{"formula": "amorphous SiO2 with 4.1 OH/nm²", "case": "reaction O-[C3H9Si]* + Ru(dmpd)2 → O-Ru(dmpd)* + [C3H9Si]dmpd (Ru(dmpd)2 = bis(2,4-dimethylpentadienyl)ruthenium) at a full inhibitor layer of (dimethylamino)trimethylsilane (bound by SiMe3(NMe2) + H* → SiC3H9* + C2H7N; 2.8 per nm²), less one molecule per cell,, 1.45 nm² cell", "xc": "rev-vdW-DF2//r2SCAN+rVV10", "remark": "not checked against measurements; from a constrained structure, not a true saddle; one patch of a glass that a learned potential made; the slab has a lower form", "apparent barrier (transition state vs. separated reactants) [eV]": 2.21, "activation energy from the adsorbed state [eV]": 2.89}